Calculated properties

tetragonal BaLiCuO$_{2}$ [P-4m2, #115], (2+2) SL | DFT-PBEsol | average volume per atom 15.9 A^3/atom